Task: estimate the DFT (r2SCAN) result for Si3Ge (P-4m2) with Te on 1.04% of the Si sites (3.8×10²⁰ cm⁻³) (ordered alloy, periodic array of neutral dopants, site beside 2 Si and 2 Ge, at the undoped r2SCAN lattice, a competing form, moved to the site beside 4 Si, site symmetry -42m) (remark: not checked against measurements).
Answer: relative energy versus the ground-state form with site point symmetry mm2 0.22 eV, average Te nearest-neighbor distance 2.647 Å and Te off-center displacement 0.00 Å